optB86b-vdW on r²SCAN geometries predicts that vacancy-assisted Zr migration in HfN (Fm-3m, No. 225) (occupying the Hf lattice site, associated with a missing Hf atom) (remark: the same calculation in r2SCAN missed its lab check) has a diffusion activation energy at constant vacancy concentration of 4.78 eV.
r²SCAN on r²SCAN+rVV10 geometries predicts that an O atom (bonded to N, and to Ta of the surface) of intact adsorbed NO on distorted cubic TaN(100) without adsorbates (θ = 0.65 nm⁻²) (remark: the thin slab distorts; the surface is metastable, as it has a lower form; a bond of the surface opens) has a ground-state Bader charge of O of -0.75 e, a Bader charge of O with the core hole (hole charge included) of -0.50 e and a gain in QTAIM electron population of the adsorbate due to the core hole (exaggerates the charge transfer) of 0.72.
optB88-vdW//rev-vdW-DF2 gives Al/Ru-terminated RuAl(110) with adsorbed Al(CH3)2ClF (remark: the same calculation in rev-vdW-DF2 missed its lab check; an adsorbate has partly split) a formation energy E_f with respect to solid aluminum and gaseous CH4, HCl, HF and H2 of -3.07 eV.
binary-encounter-Bethe (BEB) theory on G0W0 levels//ωB97X-D3(BJ) predicts that gaseous IrCp(CO)(NH3) (name: ammine(carbonyl)(cyclopentadienyl)iridium) (remark: not checked against measurements) has a total ionization cross section at an incident electron energy of 8 eV of 0.851 Å², a total ionization cross section at an incident electron energy of 10 eV of 2.50 Å², a total ionization cross section at an incident electron energy of 12 eV of 4.48 Å², a total ionization cross section at an incident electron energy of 15 eV of 7.61 Å², a total ionization cross section at an incident electron energy of 20 eV of 13.2 Å² and a total ionization cross section at an incident electron energy of 30 eV of 20.9 Å².
DFT-r2SCAN gives Ar trapped at a vacancy of C in WC (P-6m2, No. 187) (Ar with 6 W and 8 C neighbors) an Ar Bader charge of -0.47 e and a QTAIM atomic basin volume of Ar of 11.4 Å^3.
binary-encounter-Bethe (BEB) theory on G0W0 levels//ωB97X-D3(BJ) predicts that gaseous NiF(dmap) (name: (1-dimethylamino-2-propoxo)fluoronickel) (remark: not checked against measurements) has a total ionization cross section at an incident electron energy of 10 eV of 0.0634 Å², a total ionization cross section at an incident electron energy of 12 eV of 0.531 Å², a total ionization cross section at an incident electron energy of 15 eV of 2.05 Å², a total ionization cross section at an incident electron energy of 20 eV of 6.08 Å², a total ionization cross section at an incident electron energy of 30 eV of 12.7 Å² and a total ionization cross section at an incident electron energy of 50 eV of 19.1 Å².
TASK gives missing As atom near the interface of an Al2O3 film on In0.5Ga0.5As(110) (0.6 Å into the In0.5Ga0.5As from interface 1, the upper (110) face of In0.5Ga0.5As against Al2O3, at a site bonded to 1 Al + 2 Ga + 1 In) (remark: one site in one model; a metastable level in HSE06; includes a wider rearrangement of the stack; not converged with the cell's size; the same calculation in HSE06 missed its lab check) a (0/-1) charge transition level above the VBM of In0.5Ga0.5As of 0.26 eV.
DFT-PBEsol predicts that the band of the O-H stretch of OH bonded to Sn (3 modes per cell) at the reacting site before the step Sn-O-H* + HfCl4 → Sn-O-HfCl3* + HCl (earlier: SnCl4 binds at O-H and loses Cl as HCl, then H2O replaces the grafted group's Cl with OH, releasing HCl (three times)) on hydroxylated (101) face of α-cristobalite SiO2 with 4.9 OH nm⁻² present as single silanols (cell area 1.6 nm²) (remark: such values missed their lab check in r2SCAN+rVV10) has a mean harmonic wavenumber weighted by IR intensity of 3677 cm-1.
HSE06 on r²SCAN geometries gives an O atom (bonded to 1 In, 1 Ga and 1 Zn; 3.88 Å from the defect) at an O vacancy (charge +2; the missing O was bonded to 3 In; nearest metals In at 2.5 Å, In at 2.6 Å, In at 3.0 Å, Zn at 3.2 Å and Zn at 3.4 Å) in a-In–Ga–Zn–O with cation ratio In:Ga:Zn = 3:1:2 (remark: such values missed their lab check; a learned potential made the glass) a ¹⁷O quadrupolar coupling constant C_Q of 3.91 MHz.
RPBE ΔSCF on r²SCAN+rVV10 geometries gives a surface W atom (bonded to O and 10 W, and to N of the adsorbate; 1.1 Å below the adsorbate-free surface's top heavy atom) beside the adsorbed product of the step NH3 → NH2* + H* (NH3 dissociates at a bond to H) on half-monolayer (2×1) phase of O in triply coordinated sites on W(110) (θ = 0.88 nm⁻²) (remark: its lab check passed, but had no case like this; the product may have lower forms) a W 4f7/2 core-level binding energy (CLBE, Fermi-level reference, aligned to one measured peak) of 31.66 eV and a W 4f7/2 CLS relative to the substrate component of 0.27 eV.
DFT-r2SCAN gives an In atom (bonded to 5 O; to 4 O without the defect; 3.26 Å from the defect) at an O vacancy (charge +2; the missing O was bonded to 1 In and 3 Zn; nearest metals Zn at 1.8 Å, In at 2.5 Å, Zn at 2.5 Å, Zn at 2.6 Å and In at 3.3 Å) in amorphous InZnO_x (In/Zn = 1/2) (remark: not checked against measurements; a learned potential made the glass; includes a lasting rearrangement of the glass; without the cell's charged background, about 0.2 eV higher per unit of positive charge; with the core hole its sign may differ) an In 1s binding energy shift without final-state effects, relative to the In average in the defect-free film of 0.14 eV and an In 1s BE shift (initial state only, same atom, defective minus pristine) of -0.01 eV.
transition-state theory on r²SCAN+rVV10 predicts that the ligand transfer F* + AlCl(CH3)2 → CH3* + AlFCl(CH3), which hands CH3 to a top Ga atom (originally bonded to 3 N and 3 F) on 3/4-ML F-covered GaN(0001) (ML = one F per top Ga) (1.40 nm² surface cell) (remark: this method missed its lab check on barriers; a barrierless path may exist; a bond has opened before the start, over an unknown barrier; other bonds change too; the polar slab has an unscreened field; the products lie above the transition state) has a log10 of the kinetic constant in s⁻¹ for the adsorbed molecule passing over the barrier at 150 °C of 9.9, a log10 of the kinetic constant in s⁻¹ for the adsorbed molecule passing over the barrier at 250 °C of 10.4 and a log10 of the kinetic constant in s⁻¹ for the adsorbed molecule passing over the barrier at 350 °C of 10.7.